Mg₆Cu₁₆Si₇ (Fm-3m) by r2SCAN -> mean Mg Bader volume 6.4 Å3, mean Cu Bader volume 14.8 Å3, mean Si Bader volume 16.2 Å3
Mn₂Pt₉As (P4/mmm) by r2SCAN -> mean Mn Bader volume 9.5 Å3, mean Pt Bader volume 16.6 Å3, mean As Bader volume 13.7 Å3
Cu₄Zn₄Al (I4/mmm) by r2SCAN -> mean Cu Bader volume 13.1 Å3, mean Zn Bader volume 13.2 Å3, mean Al Bader volume 9.7 Å3
LaMg₂AuIn (I4mm) by r2SCAN -> mean La Bader volume 25.6 Å3, mean Mg Bader volume 8.1 Å3, mean Au Bader volume 41.4 Å3, mean In Bader volume 41.5 Å3